Simulation summary

DFT-r2SCAN run on low-density a-InGaZnO4 model with ρ = 5.53 g·cm⁻³, O atom (bonded to 3 Ga; 3.78 Å from the defect) at interstitial H (charge +1; as a hydroxyl; nearest metals Ga at 2.4 Å, In at 2.7 Å, Ga at 2.8 Å, Zn at 2.9 Å and In at 3.5 Å) (remark: not checked against measurements; a learned potential made the glass; without the cell's charged background, about 0.2 eV higher per unit of positive charge; with the core hole its sign may differ) finished: O 1s BE shift (initial state only) vs. mean O BE of the defect-free film = 0.18 eV, initial-state O 1s core-level binding energy shift relative to the same atom in the defect-free structure = -0.23 eV